Simulation summary

Task: estimate the r²SCAN result for an O atom (bonded to 2 In and 1 Ga; 1.74 Å from the defect) at interstitial H (charge -1; as a hydroxyl; nearest metals In at 2.5 Å, In at 2.5 Å, In at 2.8 Å, Zn at 2.8 Å and In at 3.0 Å) in a-InGaZnO4 (cooling rate 270 K/ps) (remark: such values missed their lab check; a learned potential made the glass; metals trap two of the electrons, and in HSE06 such forms are almost never as stable as charge +1).
Answer: C_Q(¹⁷O) -2.68 MHz and asymmetry parameter η of the electric field gradient tensor 0.86